| Compound | Symmetry | System | Theory | Remark | Result | experimental value |
|---|---|---|---|---|---|---|
| Cd₂SeTe | P3m1 | -1% biaxial strain in the (11-20) plane | DFT-LDA | - | strain energy E_s 1.456 meV per atom; mean biaxial stress (tension positive) -0.680 GPa | - |
| CdHgMn₂S₄ | P3m1 | - | HSE06 hybrid DFT | not the ground state | magnetic moment 1.25 μB/atom | - |
| PbTiTa2Se8 | Cm | - | DFT (PBEsol) | - | mean atomic volume 26.5 Å^3/atom | - |
| Sn₂SbTaO₆ | P4/mmm | at 8 GPa | PET-MAD-S 1.6 (machine-learned potential) | - | mean atomic volume 13.5 Å^3/atom | - |
| NaTaO₂S | P4/mmm | - | DFT (PBE) | - | formation energy -2.10 eV atom⁻¹ | - |
| AgSnAs | P42/mmc | on the lattice of AgPbAs | HSE06 hybrid DFT | - | theoretical energy gap 0.00 eV | - |
| ZrMoCu6 | Pmm2 | - | DFT (PBEsol) | doubtful: it includes the strain energy of another functional's geometry | formation energy 0.08 eV atom⁻¹ | - |
| Sn3Si2GeO12 | P2 | at 5 GPa | DFT (PBE) | - | wavenumber of the lowest-lying optical phonon at the Brillouin zone centre (negative if imaginary) 56.92 cm-1 | - |
| NiFe₇ | Cmmm | on the lattice of NiCu7 | DFT (PBE) | - | magnetic moment 2.33 μB/atom | - |
| Cs2AgSbBr6 double perovskite | Fm-3m | - | r2SCAN meta-GGA | - | orientationally averaged effective hole mass (harmonic average) 0.356 m0 | - |
| Pb2ZrTiO6 | P4/mmm | - | PW91 | doubtful: it includes the strain energy of another functional's geometry | formation energy -2.38 eV atom⁻¹ | - |
| β-tin nitride | - | - | MACE-MPA-0+D3(BJ) (machine-learned potential) | - | wavenumber of the lowest-lying optical phonon at the Brillouin zone centre (negative if imaginary) -79.52 cm-1 | - |
| HfSnS4 | C2/m | - | PBE+D3(BJ) | - | ρ 5.287 g/cm^3; ⟨d_NN⟩ 2.549 Å; unit cell dimension a 13.11 Å; unit-cell edge length b 3.624 Å; unit cell dimension c 6.358 Å; angle between the a and c axes of the conventional cell 117.8 degrees | - |
| LaAlGe (lanthanum aluminum germanide) | P-6m2 | - | DFT (PBEsol) | - | formation energy -0.71 eV atom⁻¹ | - |
| KLaSiS₄ | P2₁/m | -0.5% uniaxial strain along [100] | r2SCAN meta-GGA | - | unit cell dimension a 6.579 Å; unit-cell edge length b 6.625 Å; unit cell dimension c 8.727 Å; ρ 3.055 g/cm^3; ⟨d_NN⟩ 2.390 Å; shortest La–X distance (X in the first shell) 2.887 Å | unstrained KLaSiS4 (monoclinic): density 3.127 g/cm³ (single crystal, from X-ray cell) |
| Zn₂In₂O₅ | P6₃/mmc | - | HSE06@PBE | - | theoretical direct gap E_g,dir 2.541 eV | - |